DFT (r2SCAN) predicts that Al₇N₈Sc in Pm, monoclinic (remark: without LO-TO splitting) has a highest-frequency Γ mode without LO–TO splitting of 835 cm⁻¹. hybrid DFT (HSE06) gives Na2CuAsSe2S2 in C2 a calculated VBM–CBM gap of 2.02 eV.